BaAlSbO [P63mc] by G0W0@r2SCAN (with r2SCAN's spin-orbit coupling added) => theoretical smallest direct gap from G0W0 with spin-orbit coupling 2.68 eV, theoretical Eg,dir − Eg (G0W0+SOC) 0.34 eV
InI [Cmcm] by G0W0@r2SCAN (with r2SCAN's spin-orbit coupling added) => theoretical smallest direct gap from G0W0 with spin-orbit coupling 2.00 eV, theoretical Eg,dir − Eg (G0W0+SOC) 0.13 eV
ordered Hg0.5Zn0.5F2 [I41/a] by G0W0@r2SCAN (with r2SCAN's spin-orbit coupling added) => theoretical smallest direct gap from G0W0 with spin-orbit coupling 4.92 eV, theoretical Eg,dir − Eg (G0W0+SOC) 0.04 eV
TlPbBiF6 [P-3] by G0W0@r2SCAN (with r2SCAN's spin-orbit coupling added) => theoretical smallest direct gap from G0W0 with spin-orbit coupling 5.38 eV, theoretical Eg,dir − Eg (G0W0+SOC) 0.00 eV
ordered AuBr0.5Cl0.5 [I41md] by G0W0@r2SCAN (with r2SCAN's spin-orbit coupling added) => theoretical smallest direct gap from G0W0 with spin-orbit coupling 2.51 eV, theoretical Eg,dir − Eg (G0W0+SOC) 0.00 eV
BaH2 [P4/nmm] by G0W0@r2SCAN (with r2SCAN's spin-orbit coupling added) => theoretical smallest direct gap from G0W0 with spin-orbit coupling 5.30 eV, theoretical Eg,dir − Eg (G0W0+SOC) 0.75 eV
K3NaAlH6 [P-3m1] by G0W0@r2SCAN => theoretical smallest direct gap from G0W0 with spin-orbit coupling 0.70 eV
CsLu2O3(OH) [I4mm] by G0W0@r2SCAN (with r2SCAN's spin-orbit coupling added) => theoretical smallest direct gap from G0W0 with spin-orbit coupling 4.80 eV, theoretical Eg,dir − Eg (G0W0+SOC) 0.00 eV
ordered TlBr0.5Cl0.5 [Pmn21] by G0W0@r2SCAN (with r2SCAN's spin-orbit coupling added) => theoretical smallest direct gap from G0W0 with spin-orbit coupling 3.68 eV, theoretical Eg,dir − Eg (G0W0+SOC) 0.00 eV
BiAs2Te3I3 [P31m] by G0W0@r2SCAN (with r2SCAN's spin-orbit coupling added) => theoretical smallest direct gap from G0W0 with spin-orbit coupling 1.04 eV, theoretical Eg,dir − Eg (G0W0+SOC) 0.03 eV
Li2MgSnSe4 [Pc] by G0W0@r2SCAN (with r2SCAN's spin-orbit coupling added) => theoretical smallest direct gap from G0W0 with spin-orbit coupling 3.47 eV, theoretical Eg,dir − Eg (G0W0+SOC) 0.00 eV
LuSbO4 [I41/a] by G0W0@r2SCAN (with r2SCAN's spin-orbit coupling added) => theoretical smallest direct gap from G0W0 with spin-orbit coupling 4.69 eV, theoretical Eg,dir − Eg (G0W0+SOC) 0.00 eV
BaPb2Cl6 [P-3m1] by G0W0@r2SCAN (with r2SCAN's spin-orbit coupling added) => theoretical smallest direct gap from G0W0 with spin-orbit coupling 5.12 eV, theoretical Eg,dir − Eg (G0W0+SOC) 0.21 eV
BiZnO2I [P4mm] by G0W0@r2SCAN (with r2SCAN's spin-orbit coupling added) => theoretical smallest direct gap from G0W0 with spin-orbit coupling 3.26 eV, theoretical Eg,dir − Eg (G0W0+SOC) 0.24 eV
BaICl [P4/nmm] by G0W0@r2SCAN (with r2SCAN's spin-orbit coupling added) => theoretical smallest direct gap from G0W0 with spin-orbit coupling 5.61 eV, theoretical Eg,dir − Eg (G0W0+SOC) 0.00 eV
Se2S10 [Pnnm] by G0W0@r2SCAN (with r2SCAN's spin-orbit coupling added) => theoretical smallest direct gap from G0W0 with spin-orbit coupling 3.62 eV, theoretical Eg,dir − Eg (G0W0+SOC) 0.20 eV
BiAu3I6 [P312] by G0W0@r2SCAN (with r2SCAN's spin-orbit coupling added) => theoretical smallest direct gap from G0W0 with spin-orbit coupling 2.15 eV, theoretical Eg,dir − Eg (G0W0+SOC) 0.03 eV
CsLiHgS2 [I-4m2] by G0W0@r2SCAN (with r2SCAN's spin-orbit coupling added) => theoretical smallest direct gap from G0W0 with spin-orbit coupling 2.70 eV, theoretical Eg,dir − Eg (G0W0+SOC) 0.00 eV
KH4IF4 [Amm2] by G0W0@r2SCAN (with r2SCAN's spin-orbit coupling added) => theoretical smallest direct gap from G0W0 with spin-orbit coupling 7.43 eV, theoretical Eg,dir − Eg (G0W0+SOC) 0.01 eV
ScAlCO [R-3m] by G0W0@r2SCAN (without spin-orbit coupling, for such light atoms) => theoretical smallest direct gap from G0W0 with spin-orbit coupling 2.84 eV, theoretical Eg,dir − Eg (G0W0+SOC) 1.32 eV
elpasolite Cs2AgBiBr6 by G0W0@r2SCAN (with r2SCAN's spin-orbit coupling added) => theoretical smallest direct gap from G0W0 with spin-orbit coupling 3.01 eV, theoretical Eg,dir − Eg (G0W0+SOC) 0.67 eV
Tl3SbS3 [R3m] by G0W0@r2SCAN (with r2SCAN's spin-orbit coupling added) => theoretical smallest direct gap from G0W0 with spin-orbit coupling 1.17 eV, theoretical Eg,dir − Eg (G0W0+SOC) 0.09 eV
CsAuF4 [I4/mcm] by G0W0@r2SCAN (with r2SCAN's spin-orbit coupling added) => theoretical smallest direct gap from G0W0 with spin-orbit coupling 7.00 eV, theoretical Eg,dir − Eg (G0W0+SOC) 0.00 eV
LiAuF4 [C2/m] by G0W0@r2SCAN (with r2SCAN's spin-orbit coupling added) => theoretical smallest direct gap from G0W0 with spin-orbit coupling 6.23 eV, theoretical Eg,dir − Eg (G0W0+SOC) 0.07 eV